Computed values

r2SCAN predicts that Nb₂S₄Se₂W (space group Cm, monoclinic) has a calculated band gap of 0.0 eV.

r2SCAN gives the (0001) surface plane of Mo₂Ti₃ (space group R3̄m, rhombohedral) (t_film = 18.3 Å) a calculated band gap of 0.0 eV.